Calculated properties

- CdHfAs₂O₈ [I-4m2], substitutional Si on the As site (Si(As)) (site 1 of 2), 1 in 6: PBEsol M_tot per cell 1 μ_B, max. atomic spin moment m_s 0.133 μ_B
- Al3GaAs4 [Cm]: LDA (remark: doubtful) volume per atom 22.4 A^3/atom